Calculated properties

With r²SCAN, we obtain for the (010) face of VWGeSi3 (Amm2, No. 38) (film thickness 6.8 Å) (remark: doubtful) an E_vac − E_F of 4.23 eV. With PET-OMAD-S (machine-learned potential), we obtain for the (110) surface of IrCu8 (I4/mmm) (10.8 Å film) a specific surface energy of 1.83 J m-2. Calculations on InAsS3 (Immm, No. 71) with SevenNet-l3i5 (machine-learned potential) yield a Γ-point frequency of the computational cell's topmost phonon branch of 446.0 cm⁻¹. With r²SCAN, we obtain for the (001) face of MgPd2Ag6 (C2/m, No. 12) (film thickness 18.0 Å) a specific surface energy of 1.14 J m-2. Calculations on the neutral silicon vacancy (V_Si) (site 5 of 6) in GeSi6C6Sn (Cm, No. 8) (28-atom simulation cell, with respect to the elemental phases) with r²SCAN yield an energy of formation of 0.79 eV. Calculations on Sr2SnO4 (strontium orthostannate) (Cmce, No. 64) with r2SCAN+D3(BJ) yield a formation energy from the elements of -2.71 eV atom⁻¹. With r²SCAN, we obtain for the (100) face of LuFe4Ge2 (P4_2/mnm, No. 136) (film thickness 10.5 Å) a D(E) averaged from about 0.2 eV below to about 0.2 eV above E_F of 0.809 states/eV per atom, a spin polarization near the Fermi level of -17.98 % and a largest local spin magnetic moment μ_spin of 2.691 Bohr magnetons. With r2SCAN+D3(BJ), we obtain for the neutral tellurium vacancy (V_Te) (site 1 of 5) in Sb6STe8 (Cm, No. 8) (30-atom simulation cell, with respect to the elemental phases) an energy of formation of 1.52 eV. Calculations on B5N4As (Imm2) with TASK yield a D(E) averaged from about 0.4 eV below to about 0.4 eV above E_F of 0.015 states/eV per atom. With HSE, we obtain for copper-site lithium (Li_Cu) in BaCu2Si (R-3m, No. 166) (1 in every 16 substituted) a D(E) averaged from about 0.4 eV below to about 0.4 eV above E_F of 0.312 states/eV per atom. With HSE, we obtain for Y2AuSi2 (P4/mbm, No. 127) a D(E) averaged from about 0.2 eV below to about 0.2 eV above E_F of 0.375 states/eV per atom. Calculations on zinc-blende ZnS (F-43m) with HSE yield a theoretical widest DOS gap near the Fermi level E_F of 3.392 eV and a theoretical E_gap (HOMO-LUMO) of 3.392 eV. In the lab, it shows a band gap of 3.68 eV (cubic, 298 K).